Si(100)-(2×1):F with F–Si–Si–F dimers, surface Si atom (bonded to F and 2 Si, and to C of the adsorbate; 1.3 Å below the adsorbate-free surface's top heavy atom) beside reacted hexafluoroacetylacetone (enol) (inserted into a surface Si-Si bond), adsorption density 0.85 nm⁻² by r2SCAN+rVV10 (remark: other products may be lower) => bonded Si–F distance 1.61 Å, bonded Si–Si distance 2.36 Å, Si–C(ads) bond length 1.96 Å